Task: estimate the r2SCAN meta-GGA result for ordered Hf0.25Zr0.75Co2 (No. 160).
Answer: mean Bader charge on hafnium atoms 1.40 e, mean Bader charge on zirconium atoms 1.41 e and mean Bader charge on cobalt atoms -0.71 e

Task: estimate the r2SCAN meta-GGA result for Hf4NbIn3 (No. 123).
Answer: mean Bader charge on hafnium atoms 0.80 e, mean Bader charge on niobium atoms -0.54 e and mean Bader charge on indium atoms -0.89 e

Task: estimate the r2SCAN meta-GGA result for CaRuF6 (P312).
Answer: mean Bader charge on calcium atoms 1.72 e, mean Bader charge on ruthenium atoms 2.25 e and mean Bader charge on fluorine atoms -0.66 e

Task: estimate the r2SCAN meta-GGA result for Y3ScIn4 (No. 123).
Answer: mean Bader charge on yttrium atoms 1.38 e, mean Bader charge on scandium atoms 1.34 e and mean Bader charge on indium atoms -1.37 e